formula & symmetry & system & theory & remark & E_f [eV] \\
\hline
ordered InP0.6Sb0.4 & Cm, #8 & point defect V_P× (site 3 of 3), 30-atom cell, from the pure elements & r2SCAN+rVV10+SOC & doubtful: it includes the strain energy of another functional's geometry & 2.84 \\
ordered Sn0.2Si0.8C & R3m, #160 & point defect V_C× (site 5 of 5), 30-atom cell, from the pure elements & vdW-DF2 & doubtful: it includes the strain energy of another functional's geometry & -0.31 \\
GaAlPAs & Pmm2, #25 & point defect Ga_As×, 32-atom cell, from the pure elements & DFT-PBEsol & - & 2.63 \\
ordered Hf0.6Zr0.4N & C2/m, #12 & point defect V_N× (site 1 of 3), 30-atom cell, from the pure elements & DFT-r2SCAN & doubtful & 3.63 \\
zinc aluminate spinel & - & point defect Al_Zn×, 28-atom cell, from the pure elements & DFT-PBEsol & doubtful: it includes the strain energy of another functional's geometry & 0.16 \\
copper chromium disulfide & R3m, #160 & point defect V_S× (6-fold site), 28-atom cell, from the pure elements & DFT-r2SCAN & - & 2.79 \\
Mo4SSeTe6 & P3m1, #156 & point defect S_Mo× (site 4 of 4), 36-atom cell, from the pure elements & SevenNet-l3i5 (machine-learned potential) & doubtful: it includes the strain energy of another functional's geometry & 3.26 \\
magnesium germanium nitride & P3m1, #156 & point defect V_Mg×, 36-atom cell, from the pure elements & MACE-MPA-0 (machine-learned potential) & - & 6.76 \\